Computed values

Within PBEsol, molybdenum incorporated on the tungsten sublattice (next to 8 Al and 4 Co) in W4CoCuAl10 (space group P4/mmm) (25% Mo-doped) is found to have an electronic density of states near the Fermi level (within about 0.4 eV) of 0.374 states/eV per atom, a spin polarization around the Fermi energy of -37.86 %, a cell spin magnetic moment of 1.545 μB and a highest spin moment of any atom of 1.264 μB.

Within mBEEF, La3IrPt2 (space group C2/m) is found to have an electronic density of states near the Fermi level (within about 0.4 eV) of 0.606 states/eV per atom.

Silicon incorporated on the gallium sublattice (14-fold site) in ScCoGa3 (space group Pm-3m) (on 1 of 18 sublattice sites) was studied in LDA, where its electronic density of states near the Fermi level (within about 0.4 eV) equals 0.472 states/eV per atom.

A neutral Pd-on-Pt antisite in Sc5PtPd2 (space group Fmmm) (32-atom cell) was studied in HSE06, where its electronic density of states near the Fermi level (within about 0.4 eV) equals 0.785 states/eV per atom.

La2Sc2Ge2N (space group I4/mmm) was studied in PBEsol, where its electronic density of states near the Fermi level (within about 0.4 eV) equals 0.636 states/eV per atom.

Yttrium incorporated on the scandium sublattice in Sc2RhGa8 (space group Cmmm) (on 1 of 6 sublattice sites) was studied in PBEsol, where its electronic density of states near the Fermi level (within about 0.4 eV) equals 0.327 states/eV per atom.

Within r2SCAN, strontium incorporated on the barium sublattice in BaCu (space group R-3m) (on 1 of 14 sublattice sites) is found to have an electronic density of states near the Fermi level (within about 0.4 eV) of 0.754 states/eV per atom.

Within LAK, Ti3Sn (space group Pm-3m) is found to have an electronic density of states near the Fermi level (within about 0.4 eV) of 1.334 states/eV per atom.

Within PBEsol, Au13Cu3 (space group Amm2) is found to have an electronic density of states near the Fermi level (within about 0.4 eV) of 0.281 states/eV per atom.

Within r2SCAN, a neutral palladium-on-molybdenum antisite in Hf2MoPd (space group Fm-3m) (cell size N_atoms = 32) is found to have an electronic density of states near the Fermi level (within about 0.4 eV) of 0.577 states/eV per atom.

Sn5Ge4Si (space group Cm) was studied in r2SCAN, where its electronic density of states near the Fermi level (within about 0.4 eV) equals 0.037 states/eV per atom.

Within PBEsol, chlorine incorporated on the oxygen sublattice (next to 1 Cr and 2 Sc) in Sc2IrCrO8 (space group Cmmm) (12.5% Cl-doped) (remark: doubtful) is found to have an electronic density of states near the Fermi level (within about 0.4 eV) of 0.381 states/eV per atom, a cell spin magnetic moment of 0.056 μB and a highest spin moment of any atom of 1.381 μB.

TaMn2Ge (space group P4/mmm) was studied in WC, where its electronic density of states near the Fermi level (within about 0.4 eV) equals 0.820 states/eV per atom, its spin polarization around the Fermi energy equals -45.09 % and its highest spin moment of any atom equals 0.511 μB.

Within rev-vdW-DF2, Sb substituting for Sn in La3RhAl3Sn2 (space group P31m) (1 in 6) is found to have an electronic density of states near the Fermi level (within about 0.4 eV) of 0.472 states/eV per atom.

Mn3Fe2Co3 (space group Pmm2) was studied in v2-sregTM (remark: doubtful), where its electronic density of states near the Fermi level (within about 0.4 eV) equals 1.099 states/eV per atom, its spin polarization around the Fermi energy equals 9.14 % and its highest spin moment of any atom equals 1.739 μB.

Zr2SeTe3 (space group Pm) was studied in rVV10, where its electronic density of states near the Fermi level (within about 0.4 eV) equals 0.289 states/eV per atom, its Hill shear modulus equals 18.70 GPa, its polycrystalline Young's modulus (Hill) equals 46.19 GPa and its Poisson's ratio (Voigt–Reuss–Hill average) equals 0.235.

Eu substituting for Ba in BaZnIn4 (space group P21/m) (1 in 4) was studied in HSE06, where its electronic density of states near the Fermi level (within about 0.4 eV) equals 0.358 states/eV per atom, its spin polarization around the Fermi energy equals 0.44 %, its cell spin magnetic moment equals 7.069 μB and its highest spin moment of any atom equals 7.020 μB.

Within PBEsol, a neutral Cu-on-Ta antisite (8-fold site) in Ta3Ru4Cu (space group Pmmm) (32-atom cell) is found to have an electronic density of states near the Fermi level (within about 0.4 eV) of 0.520 states/eV per atom.

Y3AuZn2 (space group P4/mmm) was studied in r2SCAN, where its electronic density of states near the Fermi level (within about 0.4 eV) equals 0.664 states/eV per atom.

Ni8P (space group I4/mmm) was studied in r2SCAN, where its electronic density of states near the Fermi level (within about 0.4 eV) equals 0.986 states/eV per atom, its spin polarization around the Fermi energy equals -53.32 % and its highest spin moment of any atom equals 0.591 μB.

Within r2SCAN, HfFeNi4 (space group R3m) is found to have an electronic density of states near the Fermi level (within about 0.4 eV) of 0.687 states/eV per atom, a spin polarization around the Fermi energy of -43.68 %, a Hill shear modulus of 91.49 GPa, a polycrystalline Young's modulus (Hill) of 236.8 GPa, a highest spin moment of any atom of 2.898 μB and an enthalpy of mixing ΔH_mix from the F-43m end members HfFe5 and HfNi5 of 12.62 meV atom⁻¹.

Within LDA, S substituting for N in Ca3ZnN (space group Pm-3m) (1 in 8) is found to have an electronic density of states near the Fermi level (within about 0.4 eV) of 0.682 states/eV per atom.

Within r2SCAN+rVV10, SrFe2NAs (space group Cmcm) is found to have an electronic density of states near the Fermi level (within about 0.4 eV) of 0.711 states/eV per atom.

Within M06-SX, Au substituting for Pt (site 2 of 3) in V4MoPt5 (space group P4/mmm) (20% Au) is found to have an electronic density of states near the Fermi level (within about 0.4 eV) of 0.380 states/eV per atom.

Sr2Zn3Ga5 (space group P-4m2) was studied in HSE06 (remark: doubtful), where its electronic density of states near the Fermi level (within about 0.4 eV) equals 0.268 states/eV per atom.

Sr2MgIn7 (space group P-4m2) was studied in HSE06, where its electronic density of states near the Fermi level (within about 0.4 eV) equals 0.244 states/eV per atom.

Within vdW-DF-C09, SrGa6 (space group P4/nbm) is found to have an electronic density of states near the Fermi level (within about 0.4 eV) of 0.252 states/eV per atom.

Mg2YAg (space group F-43m) was studied in r2SCAN+SOC, where its electronic density of states near the Fermi level (within about 0.4 eV) equals 0.543 states/eV per atom.

Within r2SCAN, cadmium incorporated on the cobalt sublattice in Co3Si (space group P6_3/mmc) (on 1 of 18 sublattice sites) is found to have an electronic density of states near the Fermi level (within about 0.4 eV) of 1.096 states/eV per atom.

Within HSE06, manganese incorporated on the niobium sublattice in NbW3 (space group P4_2/mmc) (on 1 of 8 sublattice sites) is found to have an electronic density of states near the Fermi level (within about 0.4 eV) of 0.479 states/eV per atom.

Within TASK, a neutral rhodium-site vacancy (5-fold site) in LaRh2P2 (space group P4/nmm) (cell size N_atoms = 40) is found to have an electronic density of states near the Fermi level (within about 0.4 eV) of 0.506 states/eV per atom.

Within SG4, iron incorporated on the cobalt sublattice (next to 4 Ge and 4 Si) in Co2Ni2Ge3Si5 (space group Cm) (16.7% Fe-doped) is found to have an electronic density of states near the Fermi level (within about 0.4 eV) of 0.282 states/eV per atom.